compound, system, method, remark, "migration energy barrier to a distance of 10 Å, referenced to the lowest site [eV]"
amorphous La2O3 with one added Na atom, "+1 charge state, average over supercells", PBEsol on r²SCAN geometries, not checked against measurements; a learned potential made the glass; a lower path may be missing, 2.54